Computed values

Formula	Space group	System	Functional	Remark	Result
4H-SiC	P63mc	defect pair of a C-on-Si antisite and a Si vacancy, hk configuration on the Si sublattice, M = 0 μB (q = 0) and 1 μB (q = -1), metastable geometry in the -1 charge state	HSE	the spin is unsure; may be a broken-symmetry spin state; such values missed their lab check	PL FWHM (0 K, electron capture, initial charge 0) 0.32 eV; free-to-bound emission linewidth at 0 K (hole capture in charge state -1) 0.37 eV
C	Fd-3m	Pt substitutional, net spin moment: 0 μB for charge +2, 1 μB for charge +1	HSE	such values missed their lab check	PL FWHM (0 K, electron capture, initial charge +2) 0.20 eV; free-to-bound emission linewidth at 0 K (hole capture in charge state +1) 0.21 eV
α-Al2O3	-	C-on-Al substitution, net spin moment: 1 μB for charge +2, 0 μB for charge +1	HISS	such values missed their lab check	PL FWHM (0 K, electron capture, initial charge +2) 0.82 eV
wurtzite AlN	P63mc	Pt-on-Al substitution, net spin moment: 3 μB for charge 0, 2 μB for charge -1	HSE	such values missed their lab check	PL FWHM (0 K, electron capture, initial charge 0) 0.43 eV; free-to-bound emission linewidth at 0 K (hole capture in charge state -1) 0.44 eV
monoclinic HfO2	P21/c	N on O's site next to N on O's site, on the O site with 3 Hf neighbours at a mean 2.08 Å and the O site with 3 Hf neighbours at a mean 2.08 Å, net spin 0 μB at charge 0 and 1 μB at charge -1, in a metastable form at charge -1	HSE	it has rearranged away from the named sites; one charge is never the lowest (negative U); the host also self-traps holes; such values missed their lab check	free-to-bound emission linewidth at 0 K (hole capture in charge state -1) 0.51 eV
zincblende CdTe	F-43m	Mo-on-Cd substitution, net spin moment: 3 μB for charge +1, 4 μB for charge 0	DD-r2SCAN	such values missed their lab check	PL FWHM (0 K, electron capture, initial charge +1) 0.12 eV; free-to-bound emission linewidth at 0 K (hole capture in charge state 0) 0.13 eV
diamond-cubic Ge	Fd-3m	As on Ge's site next to a vacancy of Ge, net spin 0 μB at charge -1 and 1 μB at charge -2	HISS	the spin is unsure; such values missed their lab check	PL FWHM (0 K, electron capture, initial charge -1) 0.09 eV; free-to-bound emission linewidth at 0 K (hole capture in charge state -2) 0.06 eV
rutile TiO2	P42/mnm	Pt-on-Ti substitution, net spin moment: 2 μB for charge +2, 1 μB for charge +1	DD-r2SCAN	the spin is unsure; depends on the cell's size; such values missed their lab check	PL FWHM (0 K, electron capture, initial charge +2) 0.50 eV
m-ZrO2	-	Cl-on-O substitution, 3-coordinate O site, mean O–Zr bond length 2.09 Å, spin-only moments 1 μB (charge 0) and 0 μB (charge -1)	DD-r2SCAN	a lower electronic state was found; the host also self-traps holes; such values missed their lab check	free-to-bound emission linewidth at 0 K (hole capture in charge state -1) 0.48 eV
wurtzite ZnO	-	defect pair of an Ag-on-Zn substitution and a Zn vacancy, net spin moment: 0 μB for charge -1, 1 μB for charge -2	HSE	such values missed their lab check	PL FWHM (0 K, electron capture, initial charge -1) 0.39 eV; free-to-bound emission linewidth at 0 K (hole capture in charge state -2) 0.35 eV
HfZrO4	Pc	defect pair of a Ta-on-Hf substitution and an interstitial H atom, net spin moment: 0 μB for charge -2, 1 μB for charge -3	DD-r2SCAN	the host also self-traps holes; such values missed their lab check	free-to-bound emission linewidth at 0 K (hole capture in charge state -3) 0.48 eV
c-BN	-	Ni-on-B substitution, net spin moment: 3 μB for charge 0, 2 μB for charge -1	HSE	such values missed their lab check	PL FWHM (0 K, electron capture, initial charge 0) 0.52 eV; free-to-bound emission linewidth at 0 K (hole capture in charge state -1) 0.50 eV
rutile SnO2	-	Rh-on-Sn substitution, net spin moment: 2 μB for charge +1, 1 μB for charge 0	r²SCAN	such values missed their lab check	PL FWHM (0 K, electron capture, initial charge +1) 0.44 eV
zincblende SiGe	-	defect pair of a Si vacancy and an interstitial O atom, chemically ordered alloy, total spin moment of 0 μ_B in the 0 charge state and 1 μ_B in the -1 charge state	HISS	the same atoms are lower as another defect; such values missed their lab check	PL FWHM (0 K, electron capture, initial charge 0) 0.11 eV; free-to-bound emission linewidth at 0 K (hole capture in charge state -1) 0.10 eV
wurtzite GaN	-	defect pair of a Fe-on-Ga substitution and a Ga vacancy, net spin moment: 5 μB for charge -1, 6 μB for charge -2	r²SCAN	may be a broken-symmetry spin state; the spin is unsure; a lower electronic state was found; such values missed their lab check	free-to-bound emission linewidth at 0 K (hole capture in charge state -2) 0.34 eV
rhombohedral LaAlO3	-	Cu-on-Al substitution, net spin moment: 2 μB for charge 0, 1 μB for charge -1	HSE	such values missed their lab check	PL FWHM (0 K, electron capture, initial charge 0) 0.55 eV; free-to-bound emission linewidth at 0 K (hole capture in charge state -1) 0.51 eV